DFT results

formula	system	functional	maximum harmonic vibrational wavenumber [cm⁻¹]
aqueous [Pd(HSO4)(H2O)3]⁺	square planar, singlet, ligand bound by 1 sulfuryl O, protonated at sulfuryl O; ligand, in any protonation state: sulfate	B3LYP-D4/C-PCM with no outer waters	3764
aqueous [Bi(NO3)2(H2O)4]⁺	distorted dodecahedral, singlet, ligand bound by 4 O; ligand, in any protonation state: nitrate	B3LYP-D4/C-PCM with no outer waters	3806
[Cu(C5H7O2)2]⁻(aq)	distorted trigonal planar, singlet, ligand bound by 1 C and 2 carbonyl O; ligand, in any protonation state: acetylacetonate	B3LYP-D4/C-PCM with no outer waters	3206
[Co(C2H7NO)2(H2O)2]³⁺ in aqueous solution	octahedral, singlet, ligand bound by 2 alcohol OH and 2 amine N, protonated at coordinated alcohol O ×2; ligand, in any protonation state: ethanolamine	B3LYP-D4/C-PCM with no outer waters	3782
Zr(C10H14N2O8)(H2O)2²⁺ (aq)	dodecahedral, singlet, ligand bound by 2 amine N and 4 carboxyl O, protonated at carboxyl O ×2; ligand, in any protonation state: ethylenediaminetetraacetate	B3LYP-D4/C-PCM with no outer waters	3814
aqueous [WOF(OH)3]⁻	distorted trigonal bipyramidal, doublet	B3LYP-D4/C-PCM with no outer waters	3768
[Bi(C2H5O7P2)(H2O)4] dissolved in water	roughly pentagonal bipyramidal, singlet, ligand bound by 1 alcohol O and 2 phosphoryl O, protonated at phosphoryl O ×2; ligand, in any protonation state: 1-hydroxyethane-1,1-diphosphonate	B3LYP-D4/C-PCM with no outer waters	3834